{"formula": "AgCuAl", "sg": "P3m1", "case": "-2.4% uniaxial strain along [0001]", "xc": "vdW-DF2", "D(E) averaged from about 0.2 eV below to about 0.2 eV above EF [states/eV per atom]": 0.301, "average Fermi velocity [10⁵ m/s]": 9.373}
{"formula": "TaReS3Se", "sg": "#156", "xc": "r2SCAN+rVV10", "D(E) averaged from about 0.2 eV below to about 0.2 eV above EF [states/eV per atom]": 0.676}
{"formula": "NbWS4", "sg": "Cm", "case": "+2% biaxial strain in the (100) plane", "xc": "PBE+D3(BJ)", "D(E) averaged from about 0.2 eV below to about 0.2 eV above EF [states/eV per atom]": 0.431, "energy relative to the unstrained structure [meV atom⁻¹]": 11.07, "mean in-plane stress (negative in compression) [GPa]": 5.053}
{"formula": "Au", "sg": "#229", "xc": "DFT-PBE", "D(E) averaged from about 0.2 eV below to about 0.2 eV above EF [states/eV per atom]": 0.292, "average Fermi velocity [10⁵ m/s]": 13.73}
{"formula": "WReSe4", "sg": "P-6m2", "case": "at 0.5 GPa", "xc": "DFT (LDA)", "D(E) averaged from about 0.2 eV below to about 0.2 eV above EF [states/eV per atom]": 0.591, "max. atomic spin moment ms [Bohr magnetons]": 0.000}
{"formula": "T-La2CuO4", "sg": "I4/mmm", "case": "+3.6% biaxial strain in the (110) plane", "xc": "revPBE", "D(E) averaged from about 0.2 eV below to about 0.2 eV above EF [states/eV per atom]": 0.134}
{"formula": "RuNiAl2", "sg": "#123", "case": "uniaxial strain ∥ [001]: +1.6%, transverse dimensions constant", "xc": "DFT-r2SCAN", "D(E) averaged from about 0.2 eV below to about 0.2 eV above EF [states/eV per atom]": 0.338, "average Fermi velocity [10⁵ m/s]": 5.394, "energy relative to the unstrained structure [meV atom⁻¹]": 3.486, "longitudinal stress in uniaxial tension (+) or compression (−) [GPa]": 5.277}
{"formula": "TiSi", "sg": "#65", "xc": "DFT-PBE", "D(E) averaged from about 0.2 eV below to about 0.2 eV above EF [states/eV per atom]": 0.595}
{"formula": "BiVSe4", "sg": "#187", "case": "biaxially strained by +1% in the (0001) plane", "xc": "PBE+D3(BJ)", "D(E) averaged from about 0.2 eV below to about 0.2 eV above EF [states/eV per atom]": 0.543, "spin polarization P close to the Fermi level [%]": 0.42, "max. atomic spin moment ms [Bohr magnetons]": 1.002, "energy relative to the unstrained structure [meV atom⁻¹]": 1.247, "mean in-plane stress (negative in compression) [GPa]": 0.810}
{"formula": "Nb4BPS2", "sg": "#164", "xc": "vdW-DF-cx", "D(E) averaged from about 0.2 eV below to about 0.2 eV above EF [states/eV per atom]": 0.511}
{"formula": "WC", "sg": "#186", "xc": "DFT-PBEsol", "D(E) averaged from about 0.2 eV below to about 0.2 eV above EF [states/eV per atom]": 0.415}
{"formula": "GaBSb2", "sg": "P3m1", "xc": "DFT-PBEsol", "D(E) averaged from about 0.2 eV below to about 0.2 eV above EF [states/eV per atom]": 0.097}
{"formula": "TiMo7", "sg": "C2/m", "case": "-3% uniaxial strain along [001], other dimensions held", "xc": "DFT-PBEsol", "D(E) averaged from about 0.2 eV below to about 0.2 eV above EF [states/eV per atom]": 0.504}
{"formula": "In2LiGe", "sg": "#216", "xc": "MS2", "remark": "doubtful", "D(E) averaged from about 0.2 eV below to about 0.2 eV above EF [states/eV per atom]": 0.538, "average Fermi velocity [10⁵ m/s]": 7.940}
{"formula": "HfNbO4", "sg": "#115", "case": "-3% axial strain in the [100] direction", "xc": "WC", "D(E) averaged from about 0.2 eV below to about 0.2 eV above EF [states/eV per atom]": 0.657}
{"formula": "CdSnSb2", "sg": "#160", "xc": "DFT-PBE", "D(E) averaged from about 0.2 eV below to about 0.2 eV above EF [states/eV per atom]": 0.210, "average Fermi velocity [10⁵ m/s]": 4.634}
{"formula": "AgCdInSb2", "sg": "#36", "case": "biaxially strained by +1% in the (001) plane", "xc": "PBE+SOC", "D(E) averaged from about 0.2 eV below to about 0.2 eV above EF [states/eV per atom]": 0.365}
{"formula": "Ca3Hg3As2P", "sg": "#174", "xc": "DFT-r2SCAN", "D(E) averaged from about 0.2 eV below to about 0.2 eV above EF [states/eV per atom]": 0.349}
{"formula": "Ta2NbSi6", "sg": "#21", "case": "biaxially strained by +2% in the (001) plane", "xc": "rSCAN", "D(E) averaged from about 0.2 eV below to about 0.2 eV above EF [states/eV per atom]": 0.305}
{"formula": "CuPd2AuSn2", "sg": "#164", "case": "at 2.5 GPa", "xc": "optB88-vdW", "D(E) averaged from about 0.2 eV below to about 0.2 eV above EF [states/eV per atom]": 0.263}
{"formula": "TiLuO3", "sg": "P3m1", "case": "at 5 GPa", "xc": "DFT-PBE", "D(E) averaged from about 0.2 eV below to about 0.2 eV above EF [states/eV per atom]": 0.407, "spin polarization P close to the Fermi level [%]": 96.99, "max. atomic spin moment ms [Bohr magnetons]": 0.875}
{"formula": "ScTaGa2As2", "sg": "#22", "case": "biaxially strained by +0.5% in the (100) plane", "xc": "DFT-PBEsol", "D(E) averaged from about 0.2 eV below to about 0.2 eV above EF [states/eV per atom]": 0.397, "energy relative to the unstrained structure [meV atom⁻¹]": 0.665, "mean in-plane stress (negative in compression) [GPa]": 1.320}
{"formula": "CoAuSi2", "sg": "#31", "xc": "DFT-PBE", "D(E) averaged from about 0.2 eV below to about 0.2 eV above EF [states/eV per atom]": 0.351}
{"formula": "alpha-Co", "sg": "#194", "case": "ε_biax = +3.6% in the (0001) plane, all other strains zero", "xc": "DFT-r2SCAN", "D(E) averaged from about 0.2 eV below to about 0.2 eV above EF [states/eV per atom]": 0.855, "spin polarization P close to the Fermi level [%]": -70.31, "max. atomic spin moment ms [Bohr magnetons]": 1.872, "energy relative to the unstrained structure [meV atom⁻¹]": 40.12, "mean in-plane stress (negative in compression) [GPa]": 15.30, "measured": "unstrained Co (P63/mmc): ordered moment 1.72 μB (for Co, 0 K, neutron diffraction)"}
{"formula": "C15 ScFe2", "xc": "WC", "D(E) averaged from about 0.2 eV below to about 0.2 eV above EF [states/eV per atom]": 0.724, "spin polarization P close to the Fermi level [%]": 16.04, "max. atomic spin moment ms [Bohr magnetons]": 1.547}
{"formula": "GeBiGaTe4", "sg": "#160", "case": "biaxially strained by +1% in the (0001) plane", "xc": "DFT (LDA)", "remark": "doubtful", "D(E) averaged from about 0.2 eV below to about 0.2 eV above EF [states/eV per atom]": 0.265}
{"formula": "TiLi2Al", "sg": "#225", "xc": "DFT (LDA)", "D(E) averaged from about 0.2 eV below to about 0.2 eV above EF [states/eV per atom]": 0.581, "average Fermi velocity [10⁵ m/s]": 3.308}
{"formula": "NaCuAs", "sg": "#194", "xc": "DFT-PBE", "D(E) averaged from about 0.2 eV below to about 0.2 eV above EF [states/eV per atom]": 0.676}
{"formula": "body-centered cubic Sr", "xc": "PBE+D4", "D(E) averaged from about 0.2 eV below to about 0.2 eV above EF [states/eV per atom]": 1.380, "C11 [GPa]": 11.28, "C12 [GPa]": 12.05, "C44 [GPa]": 9.36}
{"formula": "TiYO3", "sg": "#156", "case": "at 5 GPa", "xc": "DFT-PBE", "D(E) averaged from about 0.2 eV below to about 0.2 eV above EF [states/eV per atom]": 0.386, "spin polarization P close to the Fermi level [%]": 94.27, "max. atomic spin moment ms [Bohr magnetons]": 0.873, "measured": "TiYO3 (Pnma) at ambient pressure: ordered moment 0.77 μB (powder, for Ti, low temperature, neutron diffraction)"}
{"formula": "PtCuAl", "sg": "#216", "xc": "DFT-PBE", "D(E) averaged from about 0.2 eV below to about 0.2 eV above EF [states/eV per atom]": 0.424, "average Fermi velocity [10⁵ m/s]": 8.759}
{"formula": "Ti2CN", "sg": "P-6m2", "xc": "DFT-PBEsol", "D(E) averaged from about 0.2 eV below to about 0.2 eV above EF [states/eV per atom]": 0.352}